Simulation summary

rev-vdW-DF2 predicts that rock-salt HgO [Fm-3m] has an electronic DOS in a window of about ±0.2 eV centered on the Fermi energy of 0.403 states/eV per atom, an average band velocity magnitude at E_F of 3.042 10⁵ m/s, a G_VRH of 12.82 GPa, a Hill Young's modulus E_H of 37.17 GPa, a Poisson's ratio (Voigt–Reuss–Hill average) of 0.450 and a polycrystalline longitudinal sound velocity of 3.391 km s⁻¹.

DFT (PBEsol) gives rhombohedral LiVC₂O₆ [R3̄, no. 148] an electronic DOS in a window of about ±0.2 eV centered on the Fermi energy of 0.524 states/eV per atom, an electron spin polarization in an energy window around E_F of 100 % and a highest spin magnetic moment among all atomic sites of 1.625 μ_B.

DFT (LDA) gives orthorhombic Pd₆AgAl₂ [Fmmm, no. 69] (using the Pd₆CuAl₂ cell parameters) an electronic DOS in a window of about ±0.2 eV centered on the Fermi energy of 0.349 states/eV per atom.

DFT (r2SCAN) gives tetragonal Co₇Ni [I4/mmm, no. 139] an electronic DOS in a window of about ±0.2 eV centered on the Fermi energy of 0.893 states/eV per atom, an electron spin polarization in an energy window around E_F of -70.61 % and a highest spin magnetic moment among all atomic sites of 2.010 μ_B.

DFT (r2SCAN) gives tetragonal CaCrCoC₂ [I4̄m2, no. 119] an electronic DOS in a window of about ±0.2 eV centered on the Fermi energy of 0.369 states/eV per atom, an electron spin polarization in an energy window around E_F of 10.80 %, a G_VRH of 56.13 GPa, a Hill Young's modulus E_H of 144.3 GPa, an elastic stiffness constant C11 of 254.3 GPa and an elastic stiffness constant C12 of 47.80 GPa.

DFT (r2SCAN) gives rhombohedral W₂Ta₃C₅ [R3̄m, no. 166] an electronic DOS in a window of about ±0.2 eV centered on the Fermi energy of 0.377 states/eV per atom.

PBEsol+SOC predicts that tetragonal TiIr has an electronic DOS in a window of about ±0.2 eV centered on the Fermi energy of 0.986 states/eV per atom.

DFT (PBEsol) gives tetragonal VNi [P4/mmm, no. 123] an electronic DOS in a window of about ±0.2 eV centered on the Fermi energy of 0.926 states/eV per atom and an average band velocity magnitude at E_F of 3.655 10⁵ m/s.

PBEsol+SOC gives Sc2MnAgC [P4/mmm] (remark: not the ground state) an electronic DOS in a window of about ±0.2 eV centered on the Fermi energy of 0.942 states/eV per atom, a highest spin magnetic moment among all atomic sites of 1.576 μ_B and a largest single-atom μ_orb (magnitude) of 0.022 μ_B.

DFT (r2SCAN) gives cubic BeFe₂Si [Fm3̄m, no. 225] (using the CoFe₂Si cell parameters) an electronic DOS in a window of about ±0.2 eV centered on the Fermi energy of 1.100 states/eV per atom, an average band velocity magnitude at E_F of 3.215 10⁵ m/s, an electron spin polarization in an energy window around E_F of -68.43 % and a highest spin magnetic moment among all atomic sites of 2.213 μ_B.

DFT (PBEsol) predicts that orthorhombic LiMgLa₂Ru₂Si₄ [C222, no. 21] ((001) in-plane biaxial strain of +1.5%) has an electronic DOS in a window of about ±0.2 eV centered on the Fermi energy of 0.773 states/eV per atom, an E_strained − E_unstrained of 4.706 meV per atom and a mean in-plane stress (negative in compression) of 2.765 GPa.

WC gives orthorhombic TaGeW₂Si₂ [Amm2, no. 38] an electronic DOS in a window of about ±0.2 eV centered on the Fermi energy of 0.574 states/eV per atom.

DFT (r2SCAN) gives Mo2Co3Ni3 [P-6m2] an electronic DOS in a window of about ±0.2 eV centered on the Fermi energy of 0.906 states/eV per atom.

DFT (PBEsol) predicts that tetragonal Mg₃Y₄Ag [P4/mmm, no. 123] (using the Mg₃La₄Ag cell parameters) has an electronic DOS in a window of about ±0.2 eV centered on the Fermi energy of 1.179 states/eV per atom.

optPBE-vdW gives hexagonal V₂CrN [P6₃/mmc, no. 194] (using the Ti₂CrN cell parameters) an electronic DOS in a window of about ±0.2 eV centered on the Fermi energy of 1.014 states/eV per atom, an electron spin polarization in an energy window around E_F of -7.54 % and a highest spin magnetic moment among all atomic sites of 2.395 μ_B.

DFT (r2SCAN) predicts that tetragonal Cr₈Al [I4/mmm, no. 139] has an electronic DOS in a window of about ±0.2 eV centered on the Fermi energy of 0.685 states/eV per atom.

PBEsol+SOC predicts that tetragonal Y₂Mn₃OsSi₄ [P4̄m2, no. 115] has an electronic DOS in a window of about ±0.2 eV centered on the Fermi energy of 0.419 states/eV per atom, a highest spin magnetic moment among all atomic sites of 2.398 μ_B and a largest single-atom μ_orb (magnitude) of 0.108 μ_B.

DFT (PBEsol) gives rhombohedral CsTcBr₆ [R3̄m, no. 166] an electronic DOS in a window of about ±0.2 eV centered on the Fermi energy of 1.071 states/eV per atom.

r2SCAN+SOC predicts that hexagonal Ti₅Ta [P6̄2m, no. 189] (under uniaxial strain of +2.4% in the [0001] direction) has an electronic DOS in a window of about ±0.2 eV centered on the Fermi energy of 1.376 states/eV per atom, an E_strained − E_unstrained of 5.452 meV per atom and a σ (uniaxial, tension positive) of 3.973 GPa.

hybrid DFT (HSE06) gives Sc2ZnAl [P4/mmm] an electronic DOS in a window of about ±0.2 eV centered on the Fermi energy of 0.391 states/eV per atom, an average band velocity magnitude at E_F of 4.517 10⁵ m/s, a G_VRH of 53.15 GPa, a Hill Young's modulus E_H of 130.7 GPa, a Poisson's ratio (Voigt–Reuss–Hill average) of 0.230 and a polycrystalline longitudinal sound velocity of 6.169 km s⁻¹.

HISS predicts that Mg4PdHg2 [R-3m] (on the lattice of Mg4PdZn2) has an electronic DOS in a window of about ±0.2 eV centered on the Fermi energy of 0.246 states/eV per atom.

DFT (PBEsol) predicts that tetragonal ordered CaPd₂As₁.₅Sb₀.₅ [P4̄m2, no. 115] has an electronic DOS in a window of about ±0.2 eV centered on the Fermi energy of 0.477 states/eV per atom.

DFT (r2SCAN) gives V5Ru2Fe [I4/mmm] an electronic DOS in a window of about ±0.2 eV centered on the Fermi energy of 0.728 states/eV per atom.

MS-B86bl predicts that A15 Cr₃Ge ((111) in-plane biaxial strain of -3%) (remark: doubtful: the average over energy may be far from the value at the Fermi level itself, and can even change the other way) has an electronic DOS in a window of about ±0.2 eV centered on the Fermi energy of 0.696 states/eV per atom.

PBEsol+SOC gives Ba3IrO6 [Fm-3m] an electronic DOS in a window of about ±0.2 eV centered on the Fermi energy of 0.444 states/eV per atom, a highest spin magnetic moment among all atomic sites of 0.995 μ_B and a largest single-atom μ_orb (magnitude) of 0.091 μ_B.

rev-vdW-DF2 gives monoclinic Hf₃SSe₃Te₂ [Cm, no. 8] ((100) in-plane biaxial strain of +0.8%) an electronic DOS in a window of about ±0.2 eV centered on the Fermi energy of 0.110 states/eV per atom, an E_strained − E_unstrained of 0.442 meV per atom and a mean in-plane stress (negative in compression) of 0.427 GPa.

hybrid DFT (HSE06) predicts that rhombohedral Gd₂C [R3̄m, no. 166] (under uniaxial strain of -3% in the [0001] direction) has an electronic DOS in a window of about ±0.2 eV centered on the Fermi energy of 0.314 states/eV per atom, an electron spin polarization in an energy window around E_F of 3.91 %, a highest spin magnetic moment among all atomic sites of 7.185 μ_B, an E_strained − E_unstrained of 4.160 meV per atom and a σ (uniaxial, tension positive) of -2.144 GPa.

DFT (r2SCAN) gives Ta2Nb5 [C2/m] an electronic DOS in a window of about ±0.2 eV centered on the Fermi energy of 1.350 states/eV per atom.

AM05 predicts that trigonal Mg₂Y₃Sn [P3̄m1, no. 164] has an electronic DOS in a window of about ±0.2 eV centered on the Fermi energy of 0.737 states/eV per atom.

TM gives W (under uniaxial strain of -1.5% in the [110] direction) an electronic DOS in a window of about ±0.2 eV centered on the Fermi energy of 0.422 states/eV per atom, an average band velocity magnitude at E_F of 8.038 10⁵ m/s, an E_strained − E_unstrained of 5.490 meV per atom and a σ (uniaxial, tension positive) of -7.024 GPa.

DFT (PBEsol) predicts that rhombohedral SrBiSeS [R3m, no. 160] has an electronic DOS in a window of about ±0.2 eV centered on the Fermi energy of 0.522 states/eV per atom and an average band velocity magnitude at E_F of 4.363 10⁵ m/s.

r2SCAN+rVV10 predicts that Sc3CoGa3Ge2 [P-62m] (-1.5% uniaxial strain along [1-100]) has an electronic DOS in a window of about ±0.2 eV centered on the Fermi energy of 0.276 states/eV per atom, an E_strained − E_unstrained of 1.995 meV per atom and a σ (uniaxial, tension positive) of -2.632 GPa.